DFT results

hexagonal TiPd3 (P63/mmc) was studied in DFT (LDA), where its density equals 10.83 g/cm³, its energy above competing phases equals 13 meV/atom and its states at Fermi level equals 0.42 per eV per atom.

Within r2SCAN+U, monoclinic BaV(PO4)2 (C2/m) (element: Li) is found to have a theoretical band gap once filled with Li of 1.60 eV.